First-principles data

Q: What does vdW-DF-cx give for a sheet of BN (P-6m2, hexagonal) (2-layer stack) (remark: doubtful)?
A: The ionization potential is 6.08 eV.

Task: estimate the AM05 result for the (11-20) facet of GaAl$_2$P$_3$ (P3m1, trigonal) (3.9 Å slab).
Answer: ionization potential 5.69 eV

Q: What does PBEsol give for a sheet of CrSBr?
A: The ionization potential is 5.69 eV.

Q: What does vdW-DF-cx give for the (10-10) surface of MgTe (P63mc) (12.0 Å film)?
A: The ionization potential is 5.46 eV.

Task: estimate the optB88-vdW result for the (100) facet of BaLaGaO$_4$ (I4mm, tetragonal) (9.9 Å slab).
Answer: ionization potential 4.39 eV

Task: estimate the PBEsol result for the (11-20) facet of ordered Cd$_{0.5}$Hg$_{0.5}$Te (P3m1, trigonal) (9.2 Å slab).
Answer: ionization potential 5.21 eV

Task: estimate the WC result for the (001) facet of scheelite SrWO$_4$ (11.8 Å slab).
Answer: ionization potential 6.89 eV

Q: What does HSE06 give for a sheet of SnBiSbTe4 (R3m) (2 layers) (remark: doubtful)?
A: The ionization potential is 4.95 eV.